Simulation summary

trigonal zirconium niobium sulfide ZrNb3S8 (#164); r2SCAN+D3(BJ); ΔHf: -1.38 eV/atom
tetragonal TaAu intermetallic (#123); MS2; ΔHf: -0.08 eV/atom
monoclinic Na2HfBr2I4 (#12); DFT (PBEsol); ΔHf: -1.35 eV/atom
rhombohedral Hf2IrCo3 intermetallic (#166); DFT (PBEsol) (remark: doubtful: it relaxed to a cell whose proportions differ from the given one's by over 8%); ΔHf: -0.52 eV/atom
monoclinic hafnium zirconium molybdenum nitride HfZrMo2N4 (#10); r2SCAN meta-GGA; ΔHf: -1.03 eV/atom
LaPd3Si (P4mm); MACE-MPA-0 (machine-learned potential); ΔHf: -0.88 eV/atom
TaIrGe (P-6m2); r2SCAN meta-GGA; ΔHf: -0.52 eV/atom
LiNbOsPb (F-43m); SCAN; ΔHf: -0.13 eV/atom